First-principles data

hexagonal Mg₃PtAl₃Ge₂ in P6̄2m, #189, substitutional Sb impurity at the Ge site, 1/6 substitution
functional: MS-PBEl
density of states within about 0.4 eV of the Fermi level: 0.175 states/eV per atom

trigonal ordered Mg₀.₂₅Zn₀.₇₅Se₀.₇₅Te₀.₂₅ in P3m1, #156, (112̄0) surface plane, 8.2 Å thick film
functional: HSE
electron affinity: 3.28 eV